formula & theory & nearest-neighbour Cl_ads–Co_surf distance [Å] & nearest-neighbour B_ads–Co_surf distance [Å] & d_Cl–B of the adsorbed species [Å] \\
\hline
BCl2 on Co(0001) & rev-vdW-DF2 & 2.48 & 1.97 & 1.86 \\